Simulation summary

According to r2SCAN meta-GGA, Rb6Co2O7 (P21/c) has an incompressibility of 36 GPa.